Simulation summary

Compound; Space group; Functional; Result
monoclinic CsKTl₂I₄; P2/m; r2SCAN shifted to the HSE06 gap + SOC; "refractive index at 589 nm normal to the bc plane 2.10; RI at 589 nm (along b) 2.13; n (E ∥ c, λ = 589 nm) 2.14"
orthorhombic In₂Sn₅; Immm; DFT (r2SCAN); "reflectance at 450 nm 85 %; reflectance at 550 nm 85 %; reflectance at 633 nm 84 %; reflectance at 650 nm 84 %"
monoclinic Y₃Pd₇Ge₄; C2/m; DFT (r2SCAN); average volume per atom 17.7 Å³ per atom
triclinic Bi₂Cu₅B₄O₁₄; P-1; DFT (r2SCAN); "electron effective mass for density of states calculations 8.9 m_0; effective DOS N_c (T = 300 K) 6.6e+20 per cm³; energy separation to the next conduction band of the same spin 0.09 eV; energy separation to the opposite-spin conduction band minimum 0.04 eV; hole effective mass 5.8 m_0; effective hole mass for density of states calculations 9.1 m_0"